Calculated properties

At the transition-state theory on ωB97M-V//r2SCAN+rVV10 level, the reaction Ge-H* + HfCp(NMe2)3 → Ge-Hf(C5H5)(NMe2)2* + HNMe2 (HfCp(NMe2)3 = (cyclopentadienyl)tris(dimethylamido)hafnium) on H-covered Si0.5Ge0.5(100)-(2×1) in which both atoms of every dimer carry one H each (in-plane cell area 1.22 nm², pressure of the gas 10 Pa) (remark: r2SCAN+rVV10 missed its lab check on sticking probabilities; one random arrangement of the alloy) shows a log10 of the net rate per site in s⁻¹, ignoring competing reactions (150 °C) of 0.5, a log10 of the net rate per site in s⁻¹, ignoring competing reactions (250 °C) of -0.1, a log10 of the net rate per site in s⁻¹, ignoring competing reactions (350 °C) of -0.5 and a log10 of the net rate per site in s⁻¹, ignoring competing reactions (450 °C) of -0.7.

According to transition-state theory on r2SCAN+rVV10, the reaction O-H* + Ru(EtCp)2 → O-Ru(EtCp)* + EtCpH (Ru(EtCp)2 = bis(ethylcyclopentadienyl)ruthenium) at a full inhibitor layer of trimethoxy(propyl)silane (bound by Si(nPr)(OMe)3 + H* → SiC5H13O2* + CH4O; 2.8 per nm²), less one molecule per cell, on amorphous SiO2 surface with an OH density of 4.1 nm⁻² (in-plane cell area 1.45 nm², pressure of the gas 10 Pa) (remark: not checked against measurements; one patch of a glass that a learned potential made; the slab has a lower form; with estimated vibrations) has a log10 of the net rate per site in s⁻¹, ignoring competing reactions (150 °C) of -22.5.